DFT results

In-site Mg (site 2 of 2) in In₄AlSb₅ (space group F222) (1 out of 12) was studied in GGA-PBEsol, where its substitution energy equals 0.11 eV.

Au-site Ag (site 2 of 3) in La₂Au₄Ga₃Al (space group C222) (1 out of 12) was studied in MACE-MPA-0 (machine-learned potential), where its substitution energy equals 0.58 eV.

Al-site Zn (8-fold site) in NbRh₂Al₃ (space group P4/mmm) (1 out of 12) was studied in GGA-PBEsol, where its substitution energy equals 0.98 eV.

Within SCAN, Hf substituting for Y (next to 12 Si) in Y2PtSi3 (space group P6/mmm) (1 in 8) (remark: doubtful: it includes the strain energy of another functional's geometry) is found to have a substitution energy of 1.63 eV.

Ge substituting for Sb in a sheet of Bi2Sb2Ga2Te9 (1 in 4) was studied in PET-MAD-S 1.6 (machine-learned potential), where its substitution energy equals 0.72 eV.

S-site F (next to 2 Hf and 1 Sb) in a sheet of HfSbS₄ (1 out of 24) was studied in SevenNet-l3i5 (machine-learned potential), where its substitution energy equals -3.00 eV.

Within r²SCAN, Br substituting for Te (6-fold site) in Nb3Te4 (space group P63/m) (1 in 16) is found to have a substitution energy of -0.03 eV.

Cd-site Sr in chalcopyrite CdGeAs₂ (1 out of 8) was studied in HSE (remark: doubtful: it includes the strain energy of another functional's geometry), where its substitution energy equals -0.47 eV.

Nb substituting for Ta in TaIrSi (space group Pnma) (1 in 8) was studied in PET-MAD-S 1.6 (machine-learned potential), where its substitution energy equals -0.19 eV.

Sn substituting for Mn in MnFe2Al (space group I4/mmm) (1 in 8) was studied in PET-OMat-S (machine-learned potential), where its substitution energy equals 1.01 eV.

Within HSE, Zn substituting for In in MnRh2In (space group Fm-3m) (1 in 8) (remark: not the ground state) is found to have a substitution energy of 0.85 eV.

Within GGA-PBEsol, Ti-site Mg in anatase TiO₂ (1 out of 10) is found to have a substitution energy of 6.28 eV.

Nb substituting for Ge in Mn2CoGe (space group F-43m) (1 in 8) was studied in PET-OMat-S (machine-learned potential), where its substitution energy equals 0.90 eV.

Within r²SCAN, Se-site Bi in a sheet of Si₂Se (1 out of 16) is found to have a substitution energy of 1.42 eV.

Within r²SCAN, Pd-site Mo in Pd₂B (space group Pnnm) (1 out of 16) is found to have a substitution energy of 1.68 eV.

Zn substituting for Si (site 1 of 2) in coesite (SiO2) (space group C2/c) (1 in 8) was studied in MACE-MPA-0 (machine-learned potential), where its substitution energy equals 8.69 eV.

Within GGA-PBEsol, Cr substituting for V (next to 12 V and 2 Zn) in V8Zn (space group I4/mmm) (1 in 24) is found to have a substitution energy of 0.11 eV.

Within HSE, Mg-site Mn in MgYAu₂ (space group P6₃/mmc) (1 out of 8) is found to have a substitution energy of 0.47 eV.

Within PET-MAD-S 1.6 (machine-learned potential), Sn-site Ga in L21 NbNi₂Sn (1 out of 8) is found to have a substitution energy of -0.79 eV.

Within GGA-PBEsol, Si-site Al (site 1 of 4) in Ge₂Si (space group Pmm2) (1 out of 16) is found to have a substitution energy of 0.36 eV.

Hf substituting for Zr in ZrGaAl2 (space group P4/mmm) (1 in 8) was studied in rSCAN (remark: doubtful: it includes the strain energy of another functional's geometry), where its substitution energy equals 0.40 eV.

C-site P (next to 4 Hf and 2 Zr) in HfZr₂C₃ (space group I4/mmm) (1 out of 15) was studied in GGA-PBEsol, where its substitution energy equals 0.02 eV.

Within r²SCAN, Ge-site Sb in Sc₂V₂GeSi (space group P4mm) (1 out of 4) is found to have a substitution energy of 0.34 eV.

Se-site Te (site 2 of 2) in Hg₄S₃Se (space group P3m1) (1 out of 6) was studied in GGA-PBEsol, where its substitution energy equals 0.30 eV.

Ga-site Rh in B2 CoGa (space group Pm3̄m) (1 out of 16) was studied in vdW-DF2 (remark: doubtful: it includes the strain energy of another functional's geometry), where its substitution energy equals 0.20 eV.

N-site S (3-fold site) in a sheet of W₂N₃ (1 out of 21) was studied in r²SCAN, where its substitution energy equals -1.83 eV.

W substituting for V in Ti4VGe3 (space group C2/c) (1 in 4) was studied in OFR2 (remark: doubtful: it includes the strain energy of another functional's geometry), where its substitution energy equals 0.44 eV.

Mn-site Cu in Mn₂GeBr₆ (space group C2/m) (1 out of 8) was studied in MACE-MPA-0 (machine-learned potential) (remark: doubtful: it includes the strain energy of another functional's geometry), where its substitution energy equals 1.42 eV.

Within r2SCAN+SOC, Ti-site W (site 1 of 3) in TaTi₅C₄Si₂ (space group P3̄m1) (1 out of 20) (remark: doubtful: it includes the strain energy of another functional's geometry) is found to have a substitution energy of 1.44 eV.

Co-site Pt in Mn₂CoGa (space group F4̄3m) (1 out of 8) was studied in PET-OMat-S (machine-learned potential), where its substitution energy equals -0.46 eV.

Within PET-OMat-S (machine-learned potential), Ga-site Pb in Na₃GaF₆ (space group R3̄) (1 out of 4) is found to have a substitution energy of 3.35 eV.

Within rVV10, S-site P (next to 1 Cu, 1 Hf and 2 Sc) in ScCuHfS₄ (space group Imma) (1 out of 16) (remark: doubtful: it includes the strain energy of another functional's geometry) is found to have a substitution energy of 2.48 eV.